[r2SCAN+U] LiNbO3-type manganese metatitanate: weak magnetisation μ0M = 1.3 mT
[DFT-r2SCAN] CaTcO3 (Pnma): weak magnetisation μ0M = 12.4 mT
[r2SCAN+U] InCrO3 (Pnma): weak magnetisation μ0M = 12.1 mT
[r2SCAN+U] orthorhombic lanthanum iron oxide (Pnma): weak magnetisation μ0M = 6.5 mT
[r2SCAN+U] BiCrO3 (bismuth chromite) (Pnma): weak magnetisation μ0M = 11.6 mT
[r2SCAN+U] TlCrO3 (Pnma): weak magnetisation μ0M = 7.0 mT